First-principles data

## trigonal Ba2CF2N2 in P-3m1
r2SCAN meta-GGA results
highest longitudinal-optic (LO) polar mode frequency: 2149 1/cm